Formula	Space group	System	Functional	Remark	A_iso(⁶⁹Ga) [MHz]	⁶⁹Ga anisotropic hyperfine parameter b (A∥ = a + 2b) [MHz]
InGaZnO4	P2/m	Ag on Ga's site, Ga and Zn ordered in rows, charge -1, spin 1/2, about Cs symmetry, nucleus: Ga with 5 O at 1.90 to 1.97 Å, 3.08 Å from the atom with the most spin	PBEsol on HSE06 geometries	the isotropic part lacks core polarization	-28.9	0.57